Q: What does r²SCAN give for V2H (I41/amd)?
A: The interband ε2 at 0.5 eV is 46, the interband ε2 at 0.75 eV is 27, the interband ε2 at 1 eV is 26, the interband ε2 at 1.25 eV is 28, the interband ε2 at 1.5 eV is 28 and the interband ε2 at 2 eV is 24.

Q: What does r²SCAN+rVV10 give for C4H3Br3N2 (P-1, triclinic)?
A: The DOS effective mass md* of the conduction band is 2.8 mₑ, the Nc at 300 K is 1.2e+20 cm⁻³, the energy separation to the next conduction band is 0.07 eV, the effective mass of a hole (m*h) is 5.3 mₑ, the valence-band density-of-states effective mass is 4.2 mₑ and the VB effective density of states at 300 K is 2.2e+20 cm⁻³.

Q: What does r²SCAN+rVV10 give for C15H11ClN4 (P-1)?
A: The formation enthalpy is 0.03 eV atom⁻¹.

Task: estimate the r²SCAN+rVV10 result for Na6Br5Cl (C2/m, monoclinic).
Answer: mean Na Bader volume 9.4 Å³, mean Br Bader volume 41.3 Å³ and mean Cl Bader volume 36.5 Å³

Q: What does r²SCAN+U give for Fr2KCeF6 (Fm-3m)?
A: The spin splitting between the valence band edges is 4.74 eV and the E_CBM(opposite spin) − E_CBM is 0.02 eV.

Q: What does r²SCAN give for YScO2S (P4mm, tetragonal)?
A: The mean Bader charge on yttrium atoms is 2.18 e, the mean Bader charge on scandium atoms is 2.04 e, the mean Bader charge on oxygen atoms is -1.39 e and the mean Bader charge on sulfur atoms is -1.43 e.

Task: estimate the r²SCAN result for Sc8Ru2Al (Imm2, orthorhombic).
Answer: shortest Sc–Ru bond length 2.57 angstrom and shortest Sc–Al bond length 2.79 angstrom

Q: What does r²SCAN give for CsNa2Cd2F7 (I4/mmm, tetragonal)?
A: The Vzz at the Cs nucleus is -3.10 ×10²¹ V/m², the quadrupole asymmetry parameter for cesium is 0.00, the Cs quadrupolar coupling magnitude is 0.257 MHz, the highest zero-field quadrupole resonance frequency of the Cs nuclei is 0.055 MHz, the Vzz at the Na nucleus is 0.54 ×10²¹ V/m² and the quadrupole asymmetry parameter for sodium is 0.00.

Q: What does HSE06 give for SrCu2Si (R-3m, rhombohedral)?
A: The calculated band gap is 0.00 eV.

Task: estimate the r²SCAN result for Y5PSe4 (I4/mmm, tetragonal).
Answer: G-modulus 44.3 GPa, modulus of elasticity 113 GPa, Poisson ratio 0.27, ρ_calc 5.54 g/cm^3, bulk modulus of elasticity 83.1 GPa and universal anisotropic index 1.1

Task: estimate the r²SCAN+rVV10 shifted to the HSE06 gap result for Tb2SiI2 (P-3m1, trigonal).
Answer: real part of the refractive index at 589 nm with the electric field perpendicular to c 1.85 and nc(589 nm) 3.40

Q: What does HSE06 give for CaCu(SeO3)2 (C2/c)?
A: The calculated band gap is 3.95 eV.

Q: What does r²SCAN give for Sc4CoRh2In (R-3m, rhombohedral)?
A: The maximum integrated spin magnetization within an atomic sphere is 1.51 μ_B.

Task: estimate the r²SCAN+rVV10 result for AuSnTe (P213).
Answer: C11 116 GPa, C12 53.5 GPa and C44 23.7 GPa

Q: What does r²SCAN give for Mg4RhPd2 (Cmmm, orthorhombic)?
A: The real part of the dielectric function at 633 nm is -11 and the imaginary part of the dielectric function at 633 nm is 13.

Q: What does r²SCAN give for Ba13Ca3 (Amm2, orthorhombic)?
A: The distance between nearest calcium atoms is 4.21 angstrom, the distance between nearest barium atoms is 4.28 angstrom and the shortest Ba–Ca bond length is 4.30 angstrom.